Computed values

monoclinic NiPd<sub>2</sub>F<sub>8</sub> (space group #12)
functional: r2SCAN+U
electron DOS effective mass: 5.7 m_e
300 K effective density of conduction-band states N<sub>C</sub>: 3.4e+20 cm^-3
energy distance to the next-lowest conduction band with the same spin orientation: 0.09 eV
hole effective mass m<sub>h</sub>*: 4.7 m_e
hole DOS mass m<sub>dh</sub>: 8.3 m_e
effective valence band density of states (300 K): 5.9e+20 cm^-3

tetragonal TiTa<sub>2</sub>O<sub>6</sub> (space group #136)
functional: r2SCAN+U
electron DOS effective mass: 4.1 m_e
300 K effective density of conduction-band states N<sub>C</sub>: 2e+20 cm^-3
energy distance to the next-lowest conduction band with the same spin orientation: 0.15 eV
hole effective mass m<sub>h</sub>*: 8.0 m_e
hole DOS mass m<sub>dh</sub>: 12 m_e
effective valence band density of states (300 K): 1e+21 cm^-3

rhombohedral Y<sub>2</sub>H<sub>4</sub>Se (space group #166)
functional: r²SCAN
electron DOS effective mass: 1.9 m_e
300 K effective density of conduction-band states N<sub>C</sub>: 6.8e+19 cm^-3
spacing of the two lowest CBs: 0.96 eV
hole effective mass m<sub>h</sub>*: 0.17 m_e
hole DOS mass m<sub>dh</sub>: 0.27 m_e
effective valence band density of states (300 K): 3.4e+18 cm^-3

triclinic C<sub>12</sub>H<sub>28</sub>N<sub>2</sub>O<sub>4</sub>Pd (space group #2)
functional: r2SCAN+rVV10
electron DOS effective mass: 15 m_e
300 K effective density of conduction-band states N<sub>C</sub>: 1.5e+21 cm^-3
spacing of the two lowest CBs: 1.50 eV
hole effective mass m<sub>h</sub>*: 38 m_e
hole DOS mass m<sub>dh</sub>: 18 m_e
effective valence band density of states (300 K): 1.9e+21 cm^-3